Calculated properties

crystal, symmetry, theory, crystallographic density D_x [g cm⁻³], average nearest-neighbor distance ⟨d_NN⟩ [Å], a [Å], unit-cell parameter b [Å], cell length c [Å], lattice parameter β (conventional cell) [degrees]
MoZrSe4, P2/m, rev-vdW-DF2, 6.332, 2.600, 6.084, 3.516, 6.167, 90.06